Crystal, Symmetry, System, Method, e²qQ/h for ⁶⁹Ga [MHz], Site spin magnetisation (Voronoi-cell integration) [electrons]
wurtzite GaN, P63mc, "S–Mn complex (S_{N}–Mn_{Ga}), charge 0, spin 5/2, about Cs symmetry, nucleus: Ga with 4 N at 1.91 to 1.96 Å, 3.02 Å from the atom with the most spin, mean of 2 alike", r²SCAN on HSE06 geometries, -8.12, 0.011